Mn3NP (Cmcm, orthorhombic) was studied in MACE-MPA-0 (machine-learned potential) (remark: without LO-TO splitting), where its highest optical phonon frequency at Γ equals 504 1/cm.
N2TiZn (I-42d, tetragonal) was studied in MACE-MPA-0 (machine-learned potential) (remark: without LO-TO splitting), where its highest optical phonon frequency at Γ equals 720 1/cm.
C2H8CdI2N4O2 (P21/c, monoclinic) was studied in SevenNet-l3i5+D3(BJ) (machine-learned potential) (remark: without LO-TO splitting), where its highest optical phonon frequency at Γ equals 3518 1/cm.
Pd5Si2Y2 (P4/mmm, tetragonal) was studied in GGA-PBEsol (remark: without LO-TO splitting), where its highest optical phonon frequency at Γ equals 444 1/cm.
Within PET-OMat-S (machine-learned potential), Fe3Mn (P63/mmc, hexagonal) (remark: without LO-TO splitting) is found to have a highest optical phonon frequency at Γ of 291 1/cm.
Within PET-OMat-S (machine-learned potential), BaGeLi2S3Se (Cm, monoclinic) (remark: without LO-TO splitting) is found to have a highest optical phonon frequency at Γ of 370 1/cm.
C22H4F8O2 (P-1, triclinic) (P = 4 GPa) was studied in r2SCAN+D3(BJ) (remark: without LO-TO splitting), where its highest optical phonon frequency at Γ equals 3304 1/cm.
Within EAM (force field), FeCo2Ni9 (P4/mmm) (remark: without LO-TO splitting) is found to have a highest optical phonon frequency at Γ of 317 1/cm.
CoFeHfIn (F-43m, cubic) was studied in GGA-PBEsol (remark: without LO-TO splitting), where its highest optical phonon frequency at Γ equals 231 1/cm.
AlW8 (I4/mmm, tetragonal) was studied in MACE-MPA-0 (machine-learned potential) (remark: without LO-TO splitting), where its highest optical phonon frequency at Γ equals 272 1/cm.
GaO4Sb (P2/c, monoclinic) was studied in PET-OMAD-S (machine-learned potential) (remark: without LO-TO splitting), where its highest optical phonon frequency at Γ equals 736 1/cm.
tetragonal CHN was studied in LDA (remark: doubtful: it relaxed to a cell whose proportions differ from the given one's by over 8%; without LO-TO splitting), where its highest optical phonon frequency at Γ equals 2852 1/cm.